a layer of atomic F on the Si/Ti-terminated Ti5Si3(0001) surface (4.2 F atoms/nm²) was studied in r²SCAN+rVV10 on rescaled rev-vdW-DF2 geometries (remark: the same calculation in rev-vdW-DF2 missed its lab check on pure metals; the slab may have a lower magnetic state), where its reaction energy per F atom for HF(g) → F* + ½ H2(g), negative if exothermic equals -2.26 eV.

diffusion of the pair of substitutional Ru and a vacancy on Al sites along the Σ5 (310)[001] symmetric tilt grain boundary in L12 Al3Sc was studied in PBEsol (remark: not checked against measurements), where its energy barrier to migration along [001] equals 2.45 eV, its energy barrier to migration along [1-30] equals 3.61 eV, its lowest-direction migration energy relative to bulk equals 0.45 eV and its migration barrier in the easiest direction minus the bulk's, plus the segregation energy equals -2.11 eV.

Within HSE06 on r²SCAN geometries, an O atom (bonded to 2 In and 2 Zn; 3.82 Å from the defect) at two interstitial H from a split H2 (charge 0; as one H on metal and a hydroxyl; the metals nearest to either H are In at 1.8 Å, In at 2.6 Å, In at 2.6 Å, In at 2.6 Å and In at 2.7 Å) in amorphous mixed oxide of indium, gallium and zinc in the atomic proportions 4:1:1 (remark: such values missed their lab check; a learned potential made the glass) is found to have a ¹⁷O quadrupolar coupling constant C_Q of 1.83 MHz.

Within optB86b-vdW on r²SCAN geometries, Cr diffusion by exchange with a vacancy in W (Pm-3n) (substituting for W, as a complex with a vacant W site) (remark: not checked against measurements) is found to have an activation energy for migration in the [100] direction of 2.60 eV, an upper bound on the migration barrier for three-dimensional diffusion of 2.63 eV, an energy of the highest solute–vacancy exchange transition state above the lowest-energy solute–vacancy pair of 2.60 eV and a solute–vacancy binding energy (positive = attractive) of -0.03 eV.

Mg diffusion along the Σ5 (210)[001] symmetric tilt grain boundary in fcc Cu was studied in RPBE (remark: the same calculation in r2SCAN missed its lab check), where its segregation energy referenced to the solute's lowest-energy site in bulk Cu (negative values favor segregation) equals -0.60 eV.

Within one-shot HSE06 on r²SCAN+rVV10 orbitals and geometries, a slab model of the monoclinic Hf0.5Zr0.5O2 (001) surface (P21/c, free-standing, 6 cation layers) (interleaved Hf and Zr planes, top and bottom surfaces each with 3 H2O adsorbed per 27 Å² cell) (remark: not checked against measurements; some molecules are loosely bound and turn easily; sensitive to the arrangement of H; the k-mesh can miss a band edge) is found to have an ionization potential (IP) at the face with the higher vacuum level of 7.93 eV, an electron affinity of the surface with the higher vacuum level of 2.29 eV and an electron affinity (E_vac − EC), lower-E_vac surface of 1.14 eV.

the gas-phase dissociation SeMe(tBu)⁺ → Se(tBu)⁺ + CH3 was studied in ωB97M-V//ωB97X-D3(BJ) (remark: not checked against measurements), where its dissociation energy (T = 0 K) equals 3.12 eV.

Within rev-vdW-DF2, the reaction Si3H8* → SiH3SiH2* + SiH3* on Si-terminated MnP-type RhSi(011) (axes b < a < c) precovered with 10.1 F per nm² (periodic surface cell of 1.58 square nanometres) (remark: this method missed its lab check on clean surfaces' barriers; the layer has a lower arrangement that the search missed; the surface itself rearranges; counts from the reactant's rearranged layer; the top may be too high, as its layer is in a higher form than the reactant's; may include a further rebuilding of the surface; only an estimate, as no saddle converged; it binds differently on the clean surface; the clean surface's value is doubtful) is found to have an ETS(covered) − ETS(clean), both relative to the gas phase of 0.72 eV.